According to r2SCAN+rVV10, LiMg3S2Br3 (P3m1) has a calculated least direct gap of 3.47 eV.
At the HSE06 level, AcCmO3 (P3m1) shows a calculated least direct gap of 4.83 eV.
At the HSE06 level, AcSbTe (Pnma) shows a calculated least direct gap of 0.99 eV.
At the HSE06 level, Ag4PbHgO4 (C2, no. 5) shows a calculated least direct gap of 1.86 eV.
According to HSE06, AgBaSF (P4/nmm, no. 129) has a calculated least direct gap of 2.50 eV, a density of 5.79 g/cm³ and an energy above competing phases of -10 meV/atom.
At the r2SCAN level, Cr2NbWO8 (Cm, no. 8) shows a calculated least direct gap of 0.44 eV.
According to HSE06, LiBeP (P4/nmm, no. 129) has a calculated least direct gap of 2.24 eV.
At the HSE06 level, NaScPb (Pnma, no. 62) shows a calculated least direct gap of 1.00 eV.